{"formula": "4H-carborundum", "case": "As–vacancy complex (AsSi–VSi)", "xc": "r²SCAN", "remark": "As_Si–v_Si can rearrange into a lower defect; v_Si can rearrange into a lower defect", "pairing energy (positive means attraction) for As(Si)⁺¹ + V(Si)⁻² → (As(Si)–V(Si))⁻¹ [eV]": 1.06, "pairing energy (positive means attraction) for As(Si)⁺¹ + V(Si)⁻³ → (As(Si)–V(Si))⁻² [eV]": 1.44}
{"formula": "SrGa2B2O7(110) slab", "sg": "Cmcm", "case": "top layer O, then GaO2", "xc": "r²SCAN", "E_surf [J/m²]": 1.03}
{"formula": "Rb2ZnH4", "sg": "Pnma", "case": "Cu substitutional on Zn (CuZn)", "xc": "HSE06", "(0/+1) donor level above the valence band [eV]": 2.56, "(0/+1) donor level below the conduction band [eV]": 2.63, "(−1/0) acceptor level above the valence band [eV]": 2.76, "(−1/0) acceptor level below the conduction band [eV]": 2.44}
{"formula": "ErFe2Ge2(001) slab", "sg": "I4/mmm", "case": "top layer a half-occupied layer of Er, then Ge", "xc": "r²SCAN", "mean of the two principal surface stresses (tension positive) [N/m]": 1.7}
{"formula": "Pd3Pt2Ag(101) slab", "sg": "P4/mmm", "case": "top layer PdPt, then PdAg", "xc": "r²SCAN", "E_surf [J/m²]": 1.67}
{"formula": "Sr2GaO3Br", "sg": "P4/nmm", "xc": "r2SCAN+rVV10", "cell volume per atom [Å³ per atom]": 16.5}
{"formula": "La6SbP2Te3", "sg": "C2/m", "case": "(001) surface, ending in Sb over La and, on the other side, ending in La over Te", "xc": "r2SCAN+rVV10", "γ_avg [J/m²]": 1.28, "mean tensile surface stress τ (in-plane average) [N/m]": 0.6}
{"formula": "Pd0.75V0.25F3", "sg": "C2/c", "case": "random solid solution", "xc": "r2SCAN+U", "average first-neighbour V–F interatomic distance [Å]": 1.88, "average first-neighbour Pd–F interatomic distance [Å]": 2.06}
{"formula": "GdNbO4", "sg": "C2/c", "xc": "r²SCAN", "E_f [eV atom⁻¹]": -3.41}
{"formula": "molybdic oxide", "sg": "P63/m", "xc": "r2SCAN with HSE06 band edges", "p-type pinning energy E_pin(p) − E_VBM [eV]": 1.31}
{"formula": "C", "sg": "Fd-3m", "case": "P on C's site next to Si on C's site", "xc": "r²SCAN", "metastable (0/+1) donor level above the valence band [eV]": 4.01, "metastable (−1/0) acceptor level above the valence band [eV]": 4.15}
{"formula": "Y3GaO6", "sg": "Cmc21", "case": "neutral O vacancy (VO), 4a site (0, 0.46, 0.72), O-rich conditions", "xc": "r²SCAN", "defect formation energy [eV]": 5.09}
{"formula": "BiSe2", "sg": "C2/m", "case": "Cl on Se's site, site 4i at 0.31 0 0.38, in the growth that favours it most", "xc": "r2SCAN+rVV10 with HSE06 band edges", "formation energy with the Fermi level at midgap [eV]": 0.15}
{"formula": "Mg4Pt3Au(100) slab", "sg": "P4/mmm", "case": "top layer Mg (out of 4 Mg), then PtAu (out of Pt3Au) and 4 Mg", "xc": "r²SCAN", "work function [eV]": 3.54}
{"formula": "pseudobrookite magnesium dititanate", "case": "neutral O vacancy (VO), Wyckoff position 8f (0, 0.05, 0.11), in the O-rich limit", "xc": "r²SCAN", "defect formation energy [eV]": 5.68}
{"formula": "Mo3.75Ta1.25Si3", "sg": "I4/mcm", "case": "random alloy", "xc": "r²SCAN", "E_f [eV atom⁻¹]": -0.46}
{"formula": "CaPt0.25Ir0.75O3", "sg": "Cmcm", "case": "random solid solution", "xc": "r²SCAN", "average first-neighbour Ir–O interatomic distance [Å]": 2.02, "average first-neighbour Pt–O interatomic distance [Å]": 2.03}
{"formula": "zinc-blende gallium(III) arsenide", "case": "Mn(i) migration, doubly positive, unpaired electrons: 5", "xc": "RPA+ on r2SCAN's orbitals", "3D migration barrier [eV]": 0.75}
{"formula": "Y2BiGaS6(100) slab", "sg": "P21/m", "case": "top layer Bi, then a half-occupied layer of S and S", "xc": "r2SCAN+rVV10", "E_surf [J/m²]": 0.51}
{"formula": "half-Heusler DyNiBi", "case": "interstitial H (H(i)), at the chemical potential limit most favorable to the defect", "xc": "r2SCAN with HSE06 band edges", "remark": "further charges may be stable", "formation energy with the Fermi level at midgap [eV]": 1.37}
{"formula": "magnesium ditantalate", "sg": "Pbcn", "case": "O vacancy (VO), Wyckoff position 8d at (0.08, 0.12, 0.59)", "xc": "r2SCAN with HSE06 band edges", "number of singly occupied orbitals in the +2 charge state": 0.00, "number of singly occupied orbitals in the +1 charge state": 1, "number of singly occupied orbitals in the 0 charge state": 0.00, "number of singly occupied orbitals in the -1 charge state": 1}
{"formula": "SrSn4Te5(103) slab", "sg": "Immm", "case": "top layer SnTe, then SnTe and SrTe, from the bulk band edges", "xc": "HSE06", "valence band maximum below the vacuum level [eV]": 4.10}
{"formula": "C15H10CsNO4", "sg": "P21", "xc": "r2SCAN+rVV10", "interlayer binding energy without relaxation of the isolated layer [meV/Å^2]": 45.6, "center-to-center distance between adjacent layers in the bulk [Å]": 11.19, "minimum interlayer atom–atom distance [Å]": 2.15}
{"formula": "Na2PdO2", "sg": "Immm", "xc": "r2SCAN with HSE06 band edges", "p-type pinning energy E_pin(p) − E_VBM [eV]": -1.11, "n-type doping limit (E_CBM − EF) [eV]": 0.76}